| Compound | Space group | System | Functional | Remark | Result |
|---|---|---|---|---|---|
| NbWSe4 | P-6m2 | neutral Se vacancy (next to 3 Nb), 24-atom cell, from the pure elements | PET-OMat-S (machine-learned potential) | doubtful: it includes the strain energy of another functional's geometry | defect formation enthalpy ΔHf 2.25 eV |
| NaBiF6 | Fm-3m | (001) surface, 13.0 Å film | DFT (r2SCAN) | - | VBM depth below vacuum 10.44 eV |
| Mo2SeSTe2 | - | sheet | hybrid DFT (HSE06) | doubtful: it includes the strain energy of another functional's geometry | enthalpy of mixing from the two-dimensional end members MoSeTe and MoSTe of the same structure type -2.478 meV atom⁻¹ |
| GeSnSiN4 | I212121 | - | DFT (LDA) | - | enthalpy of formation -0.60 eV atom⁻¹ |